Computed values

silicon dioxide in P3_121, alpha-quartz form, [2-1-13] tensile test, cell otherwise relaxed | r²SCAN (remark: the indices depend on the axes' setting, which may be turned 180° about c from the usual one) | separation of the silicon–oxygen neighbours most extended by the load at 0% applied tensile strain: 1.617 angstrom | separation of the silicon–oxygen neighbours most extended by the load at 1% applied tensile strain: 1.618 angstrom | separation of the silicon–oxygen neighbours most extended by the load at 2.5% applied tensile strain: 1.620 angstrom | separation of the silicon–oxygen neighbours most extended by the load at 5% applied tensile strain: 1.623 angstrom | separation of the silicon–oxygen neighbours most extended by the load at 6.2% applied tensile strain: 1.625 angstrom | separation of the silicon–oxygen neighbours most extended by the load at 6.6% applied tensile strain: 1.625 angstrom